We ran DFT-r2SCAN on an excess Ir atom in non-crystalline HfSiO4 (charge state 0, averaged over the lowest-energy site in each cell) (remark: not checked against measurements; a learned potential made the glass) and found that its solution energy (against bulk Ir) is 3.63 eV and its solution energy (against a free Ir atom) is -3.48 eV.
When a P–F defect pair (P_{Si}–F_{O}) in low quartz (silicon dioxide) (charge 0, C1 symmetry, local vibrational mode: the highest of 3, mostly of atoms other than the defect's P and F, in a phonon gap) is calculated with PBEsol at r2SCAN's lattice (remark: its lab check passed, but had no case like this), the harmonic wavenumber is 938 cm-1.
When NH3 overlayer on Pt(111) (cell cross-section 1.29 nm^2) is calculated with RPBE//rev-vdW-DF2 (remark: at best metastable in rev-vdW-DF2), the mean adsorption energy per adsorbate (negative if bound) (6.2 per nm²) is 0.06 eV.
When Ti in place of Ga at the 180° domain wall on (10-10) in wurtzite GaN (the zigzag inversion boundary IDB*, charge +1, one defect per 99 Å² of wall, wall moving held flat) is calculated with r2SCAN on r2SCAN+rVV10 geometries (remark: not checked against measurements; uncorrected for its images' field, which can attract the wall), the barrier for the wall to step through the defect (easier direction) is 3.032 eV, the barrier for the wall to step through the defect (harder direction) is 3.077 eV, the highest overall climb for the wall to pass the defect (easier direction) is 3.555 eV and the highest overall climb for the wall to pass the defect (harder direction) is 3.574 eV.
We ran harmonic transition-state theory on rev-vdW-DF2 on CHCC(a) → CH(a) + C2(a), CoAl(110), Al/Co termination (remark: this method missed its lab check on barriers; the program warned about an electronic state; the barrier may be too low, as DFT didn't follow the whole path) and found that its log10 of the backward rate constant in s⁻¹ (300 °C, per site at unit coverages) is 5.3.
We ran LAK on r2SCAN geometries on a Zn atom (bonded to 3 O; to 4 O without the defect; 3.89 Å from the defect) at an O vacancy holding two H (charge 0; as two H on metals; the missing O was bonded to 1 In and 2 Ga; nearest metals Ga at 2.1 Å, Ga at 2.4 Å, In at 2.5 Å, Ga at 2.9 Å and Ga at 3.3 Å) in amorphous In-Ga-Zn-O (In:Ga:Zn = 1:4:1) (remark: such values missed their lab check; a learned potential made the glass) and found that its quadrupole coupling C_Q of ⁶⁷Zn is 41.4 MHz.
We ran ωB97M-V//ωB97X-D3(BJ) on the gas-phase ion-pair formation e⁻ + InEt2Cl → InEt2⁺ + Cl⁻ + e⁻ (remark: not checked against measurements) and found that its thermochemical threshold energy at 0 K is 6.48 eV.
We ran B3LYP-D4/C-PCM with no outer waters on [Zr(C2H5NO2)(OH)2(H2O)4]2+ in water (distorted dodecahedral, singlet, ligand bound by 2 carboxyl O, protonated at amine N; ligand, in any protonation state: glycinate) and found that its O-H bond length of the most positive H is 0.971 Å, its zero-point energy is 546.8 kJ/mol and its coordination number of Zr is 8.
When H2 adsorbed on noncrystalline Al2O3 having OH at an areal density of 7.2 per nm², plus the surface species produced by Ru(dmbd)(CO)3 → Ru(dmbd)(CO)2* + CO (simulation cell cross-section 1.11 nm²) is calculated with transition-state theory on HSE06-D3(BJ)//r2SCAN+rVV10 (remark: not checked against measurements; one patch of a glass that a learned potential made; the slab has a lower form), the Arrhenius activation energy of molecular desorption (250 °C) is 0.04 eV, the log10 of the rate constant of molecular desorption in s⁻¹ (150 °C) is 12.1, the log10 of the rate constant of molecular desorption in s⁻¹ (250 °C) is 12.2, the log10 of the rate constant of molecular desorption in s⁻¹ (350 °C) is 12.2 and the log10 of the rate constant of molecular desorption in s⁻¹ (450 °C) is 12.2.
When gaseous CoCl2(OMe2) (name: dichloro(dimethyl ether)cobalt) is calculated with ωB97M-V//ωB97X-D3(BJ), the Co 3d share of the orbital emptied by vertical ionization is 76 %, the Cl 3p share of the orbital emptied by vertical ionization is 22 % and the root-mean-square radius of the orbital emptied by vertical ionization is 1.3 Å.
We ran HSE06-D3(BJ)//r2SCAN+rVV10 on an inhibitor layer of pyridine (bound by pyridine → C5H4N* + H*) on amorphous MoO3 with 4.1 OH/nm² (model of the native oxide on Mo) (simulation cell cross-section 1.46 nm²) (remark: r2SCAN+rVV10 missed its lab check on layers' densities and losses; its electronic state is in doubt; one patch of a glass that a learned potential made; sensitive to the site; some protons have moved; this layer may not form) and found that its reaction energy per added molecule (from 0 to 0.7 per nm²) is -2.21 eV and its reaction energy per added molecule (from 0.7 to 1.4 per nm²) is -1.64 eV.
We ran r2SCAN+rVV10 on Ta_2 on clean AlN(10-10) (lowest-energy 2D structure, lying flat) and found that its shortest Ta-Ta distance within the cluster is 2.42 Å, its shortest distance to a surface N atom is 1.96 Å, its net Bader charge on the cluster is 0.54 e, its net Hirshfeld spin moment on the cluster is 0.1 μB and its adhesion energy against the free cluster frozen in this shape (positive if bound) is 6.81 eV.
When the gas-phase reaction SiBr4 + HF → SiFBr3 + HBr is calculated with r2SCAN-D4//PBE0-D3(BJ) (remark: not checked against measurements; the barrier from the reactants' complex may be much higher), the activation enthalpy at 298 K (one step, from separated reactants) is 111.8 kJ/mol.
When the reaction 4 Ir(C2H4)2Cp(g) + 7 SiH2Cl2(g) → Ir4Si5(s) + 4 CpH(g) + 2 SiCl2(g) + 8 C2H4(g) + 10 HCl(g) is calculated with rev-vdW-DF2 (remark: this method missed its lab check, putting depositions too far uphill), the electronic reaction energy is 3.60 eV, the reaction free energy with each gas at 1 bar (200 °C) is -5.78 eV, the reaction free energy with each gas at 1 bar (300 °C) is -7.62 eV and the reaction free energy with each gas at 1 bar (400 °C) is -9.45 eV.
When N trapped at a vacancy of Si in titanium disilicide [Fddd] (1 Si and 3 Ti around the nitrogen atom) is calculated with DFT-r2SCAN, the vibrational energy ħω of N in the fixed host (lowest of three modes) is 40 meV, the vibrational energy ħω of N in the fixed host (middle of three modes) is 58 meV and the vibrational energy ħω of N in the fixed host (highest of three modes) is 74 meV.
We ran HSE06 on r2SCAN geometries on a Ga atom (bonded to 4 O; 3.78 Å from the defect) at an O vacancy holding one H (charge +1; as H on metal; the missing O was bonded to 3 In and 1 Zn; nearest metals Zn at 2.0 Å, In at 2.0 Å, In at 2.7 Å, In at 3.1 Å and Ga at 3.3 Å) in a-InGaZnO4 (cooling rate 3 K/ps) (remark: such values missed their lab check; a learned potential made the glass) and found that its quadrupole coupling C_Q of ⁷¹Ga is -13.3 MHz.